Computed values

Task: estimate the DFT (LDA) result for Sn2Ge6S4TeSe3 (Cm) (remark: doubtful: it includes the strain energy of another functional's geometry).
Answer: formation energy referenced to the R3m phases of SnGe3S2Se2 and SnGe3S2Te2 5.821 meV/atom